HfB2 [P6/mmm], AlB2-type structure, in tension along [10-10], other stresses relaxed | r²SCAN | distance between the B-B neighbours that the load stretches most (at 11.3% tensile strain) 2.173 Å | distance between the B-B neighbours that the load stretches most (at 12.5% tensile strain) 2.232 Å | distance between the B-B neighbours that the load stretches most (at 13.8% tensile strain) 2.292 Å | distance between the B-B neighbours that the load stretches most (at 15% tensile strain) 2.352 Å